Within r²SCAN, an O atom (bonded to 4 In; 3.80 Å from the defect) at an O vacancy (charge +2; the missing O was bonded to 2 In and 1 Ga; nearest metals In at 2.0 Å, In at 2.1 Å, Ga at 2.4 Å, In at 2.9 Å and Ga at 3.4 Å) in a-In-Ga-O (cation ratio In:Ga = 2:1) (remark: such values missed their lab check; a learned potential made the glass; includes a lasting rearrangement of the glass) is found to have a ¹⁷O quadrupole coupling constant (C_Q) of 1.26 MHz and an asymmetry parameter η of the electric field gradient tensor of 0.80. An O atom (bonded to 2 Ga and 1 Zn; 2.58 Å from the defect) at an O vacancy (charge +2; the missing O was bonded to 2 Ga and 2 Zn; nearest metals Ga at 2.1 Å, Ga at 2.3 Å, Zn at 2.4 Å, Zn at 2.7 Å and Ga at 3.6 Å) in amorphous Ga-Zn oxide (Ga:Zn = 2:1) was studied in LAK on r2SCAN geometries (remark: such values missed their lab check; a learned potential made the glass), where its ¹⁷O quadrupole coupling constant (C_Q) equals 5.06 MHz. Within HSE06 on r2SCAN geometries, an O atom (bonded to 1 In and 2 Ga; 3.19 Å from the defect) at an O vacancy (charge +2; the missing O was bonded to 1 In and 2 Ga; nearest metals In at 2.2 Å, Ga at 2.4 Å, Ga at 2.8 Å, Ga at 2.9 Å and Zn at 3.0 Å) in a-InGaZnO (In:Ga:Zn = 1:3:2) (remark: such values missed their lab check; a learned potential made the glass) is found to have a ¹⁷O quadrupole coupling constant (C_Q) of 4.18 MHz. An O atom (bonded to 1 In, 1 Ga and 2 Zn; 2.80 Å from the defect) at an O vacancy with one H 2.2 Å away (charge -1; as H on metal; the missing O was bonded to 1 In, 1 Ga and 2 Zn; the metals nearest to the vacant site are Ga at 1.7 Å, Zn at 1.8 Å, Zn at 2.3 Å, In at 2.4 Å and Zn at 2.9 Å) in amorphous InGaZnO$_{4}$ generated with a cooling rate of 3 K/ps was studied in HSE06 on r2SCAN geometries (remark: such values missed their lab check; a learned potential made the glass; metals trap two of the electrons, and in HSE06 such forms are almost never as stable as charge +1), where its ¹⁷O quadrupole coupling constant (C_Q) equals 2.28 MHz. Within HSE06 on r2SCAN geometries, an O atom (bonded to 2 In and 1 Ga; to 3 In and 1 Ga without the defect; 2.91 Å from the defect) at an O vacancy holding one H (charge -1; as H on metal; the missing O was bonded to 2 In and 1 Ga; nearest metals Ga at 1.9 Å, In at 2.3 Å, In at 2.5 Å, In at 3.6 Å and Ga at 3.7 Å) in a-In-Ga-O (cation ratio In:Ga = 1:1) (remark: such values missed their lab check; a learned potential made the glass; it may ionize in a larger cell; metals trap two of the electrons, and in HSE06 such forms are almost never as stable as charge +1) is found to have a ¹⁷O quadrupole coupling constant (C_Q) of 3.85 MHz. An O atom (bonded to 1 In and 2 Ga at 1.86 to 2.06 Å) in a-In-Ga-O (cation ratio In:Ga = 1:2) (defect-free, melt-quenched sample 6) was studied in HSE06 on r2SCAN geometries (remark: such values missed their lab check; a learned potential made the glass), where its ¹⁷O quadrupole coupling constant (C_Q) equals 5.64 MHz. An O atom (bonded to 3 Ga; 3.48 Å from the defect) at interstitial H (charge -1; as H on metal; nearest metals Ga at 1.5 Å, Ga at 2.2 Å, Ga at 2.7 Å, Ga at 2.8 Å and Ga at 2.9 Å) in amorphous Ga2O3 was studied in HSE06 on r2SCAN geometries (remark: such values missed their lab check; a learned potential made the glass; usually not the lowest form at this charge), where its ¹⁷O quadrupole coupling constant (C_Q) equals 5.59 MHz. Within HSE06 on r2SCAN geometries, an O atom (bonded to 2 In and 2 Zn; to 3 In and 1 Zn without the defect; 3.54 Å from the defect) at interstitial H (charge -1; as a hydroxyl; nearest metals In at 2.5 Å, In at 2.6 Å, In at 2.6 Å, In at 2.8 Å and In at 2.9 Å) in a-In-Zn-O (cation ratio In:Zn = 5:1) (remark: such values missed their lab check; a learned potential made the glass; it may ionize in a larger cell; metals trap two of the electrons, and in HSE06 such forms are almost never as stable as charge +1; the sign means little, as η is near 1) is found to have a ¹⁷O quadrupole coupling constant (C_Q) of -3.37 MHz. Within r²SCAN, an O atom (bonded to 3 In at 2.06 to 2.13 Å) in a-InGaZnO (In:Ga:Zn = 5:1:3) (defect-free, melt-quenched sample 6) (remark: such values missed their lab check; a learned potential made the glass) is found to have a ¹⁷O quadrupole coupling constant (C_Q) of 4.92 MHz and an asymmetry parameter η of the electric field gradient tensor of 0.25. An O atom (bonded to 3 In; 3.00 Å from the defect) at interstitial H (charge -1; as a hydroxyl; nearest metals In at 2.7 Å, In at 2.8 Å, Zn at 2.9 Å, In at 3.2 Å and In at 3.3 Å) in amorphous In-Ga-Zn oxide (In:Ga:Zn = 10:1:1) was studied in LAK on r2SCAN geometries (remark: such values missed their lab check; a learned potential made the glass; it may ionize in a larger cell; metals trap two of the electrons, and in HSE06 such forms are almost never as stable as charge +1), where its ¹⁷O quadrupole coupling constant (C_Q) equals 3.70 MHz. Within r²SCAN, an O atom (bonded to 1 In and 2 Zn; to 2 In and 2 Zn without the defect; 3.29 Å from the defect) at interstitial H (charge -1; as a hydroxyl; nearest metals Zn at 2.4 Å, Ga at 2.6 Å, Zn at 2.6 Å, Ga at 2.7 Å and Zn at 2.8 Å) in amorphous In-Ga-Zn oxide (In:Ga:Zn = 1:1:4) (remark: such values missed their lab check; a learned potential made the glass; the structure isn't a minimum in HSE06; it may ionize in a larger cell; metals trap two of the electrons, and in HSE06 such forms are almost never as stable as charge +1; includes a lasting rearrangement of the glass) is found to have a ¹⁷O quadrupole coupling constant (C_Q) of 3.13 MHz and an asymmetry parameter η of the electric field gradient tensor of 0.37. Within HSE06 on r2SCAN geometries, an O atom (bonded to 2 In and 1 Ga at 1.83 to 2.21 Å) in a-InGaZnO (In:Ga:Zn = 2:3:1) (defect-free, melt-quenched sample 3) (remark: such values missed their lab check; a learned potential made the glass) is found to have a ¹⁷O quadrupole coupling constant (C_Q) of -4.20 MHz. An O atom (bonded to 2 In and 3 Zn at 2.10 to 2.41 Å) in a-In-Zn-O (cation ratio In:Zn = 1:5) (defect-free, melt-quenched sample 6) was studied in r²SCAN (remark: such values missed their lab check; a learned potential made the glass), where its ¹⁷O quadrupole coupling constant (C_Q) equals 1.48 MHz and its asymmetry parameter η of the electric field gradient tensor equals 0.59. An O atom (bonded to 2 In, 1 Ga and 1 Zn at 1.91 to 2.23 Å) in amorphous In-Ga-Zn oxide (In:Ga:Zn = 3:2:1) (defect-free, quenched sample 7) was studied in r²SCAN (remark: such values missed their lab check; a learned potential made the glass), where its ¹⁷O quadrupole coupling constant (C_Q) equals -1.23 MHz and its asymmetry parameter η of the electric field gradient tensor equals 0.87. Within LAK on r2SCAN geometries, an O atom (bonded to 3 Ga; 3.68 Å from the defect) at interstitial H (charge -1; as a hydroxyl; nearest metals Ga at 2.5 Å, Ga at 2.6 Å, Ga at 2.8 Å, Ga at 3.0 Å and Ga at 3.2 Å) in a-In-Ga-O (cation ratio In:Ga = 1:5) (remark: such values missed their lab check; a learned potential made the glass; metals trap two of the electrons, and in HSE06 such forms are almost never as stable as charge +1; includes a lasting rearrangement of the glass) is found to have a ¹⁷O quadrupole coupling constant (C_Q) of 4.45 MHz. An O atom (bonded to 4 In; 3.19 Å from the defect) at an O vacancy with one H 3.1 Å away (charge -1; as H on metal; the missing O was bonded to 3 In; the metals nearest to the vacant site are In at 1.5 Å, In at 2.1 Å, In at 2.4 Å, Zn at 2.4 Å and In at 3.6 Å) in a-In-Zn-O (cation ratio In:Zn = 2:1) was studied in LAK on r2SCAN geometries (remark: such values missed their lab check; a learned potential made the glass; it may ionize in a larger cell; metals trap two of the electrons, and in HSE06 such forms are almost never as stable as charge +1; includes a lasting rearrangement of the glass), where its ¹⁷O quadrupole coupling constant (C_Q) equals -1.57 MHz. Within HSE06 on r2SCAN geometries, an O atom (bonded to 4 Zn at 1.93 to 2.22 Å) in a-Ga-Zn-O (cation ratio Ga:Zn = 1:5) (defect-free, melt-quenched sample 5) (remark: such values missed their lab check; a learned potential made the glass) is found to have a ¹⁷O quadrupole coupling constant (C_Q) of -2.64 MHz. An O atom (bonded to 1 In and 2 Ga at 1.84 to 2.05 Å) in amorphous In-Ga-Zn oxide (In:Ga:Zn = 2:1:2) (defect-free, quenched sample 6) was studied in HSE06 on r2SCAN geometries (remark: such values missed their lab check; a learned potential made the glass; the sign means little, as η is near 1), where its ¹⁷O quadrupole coupling constant (C_Q) equals 4.28 MHz. Within LAK on r2SCAN geometries, an O atom (bonded to 1 Ga and 3 Zn; 2.73 Å from the defect) at interstitial H (charge -1; as H on metal; nearest metals Zn at 1.7 Å, Zn at 1.7 Å, Ga at 3.1 Å, Ga at 3.2 Å and Ga at 3.4 Å) in a-Ga-Zn-O (cation ratio Ga:Zn = 1:1) (remark: such values missed their lab check; a learned potential made the glass; usually not the lowest form at this charge; the sign means little, as η is near 1) is found to have a ¹⁷O quadrupole coupling constant (C_Q) of -1.92 MHz. Within r²SCAN, an O atom (bonded to 2 In and 2 Zn; 2.89 Å from the defect) at an O vacancy (charge +2; the missing O was bonded to 4 Zn; nearest metals Zn at 2.0 Å, Zn at 2.1 Å, Zn at 2.3 Å, Zn at 2.5 Å and Zn at 3.5 Å) in a-In-Zn-O (cation ratio In:Zn = 1:2) (remark: such values missed their lab check; a learned potential made the glass; includes a lasting rearrangement of the glass) is found to have a ¹⁷O quadrupole coupling constant (C_Q) of -2.11 MHz and an asymmetry parameter η of the electric field gradient tensor of 0.64. Within HSE06 on r2SCAN geometries, an O atom (bonded to 2 In and 1 Ga; 3.93 Å from the defect) at interstitial H (charge -1; as H on metal; nearest metals Ga at 1.6 Å, In at 2.8 Å, In at 3.1 Å, In at 3.3 Å and Ga at 3.3 Å) in a-InGaZnO (In:Ga:Zn = 4:1:1) (remark: such values missed their lab check; a learned potential made the glass; usually not the lowest form at this charge) is found to have a ¹⁷O quadrupole coupling constant (C_Q) of 3.82 MHz. An O atom (bonded to 2 Ga and 1 Zn; 2.85 Å from the defect) at an O vacancy (charge +2; the missing O was bonded to 1 Ga and 2 Zn; nearest metals Zn at 2.3 Å, Zn at 2.6 Å, Ga at 2.9 Å, Zn at 3.1 Å and Zn at 3.1 Å) in a-Ga-Zn-O (cation ratio Ga:Zn = 1:2) was studied in LAK on r2SCAN geometries (remark: such values missed their lab check; a learned potential made the glass), where its ¹⁷O quadrupole coupling constant (C_Q) equals 3.98 MHz. An O atom (bonded to 2 In and 1 Ga at 1.83 to 2.15 Å) in a-In-Ga-O (cation ratio In:Ga = 3:1) (defect-free, melt-quenched sample 8) was studied in r²SCAN (remark: such values missed their lab check; a learned potential made the glass), where its ¹⁷O quadrupole coupling constant (C_Q) equals 5.96 MHz and its asymmetry parameter η of the electric field gradient tensor equals 0.28. An O atom (bonded to 1 In, 1 Ga and 1 Zn; 2.95 Å from the defect) at interstitial H (charge -1; as H on metal; nearest metals In at 1.9 Å, In at 2.1 Å, Ga at 2.8 Å, In at 3.0 Å and Ga at 3.0 Å) in a-InGaZnO (In:Ga:Zn = 1:4:1) was studied in HSE06 on r2SCAN geometries (remark: such values missed their lab check; a learned potential made the glass; usually not the lowest form at this charge), where its ¹⁷O quadrupole coupling constant (C_Q) equals 5.87 MHz.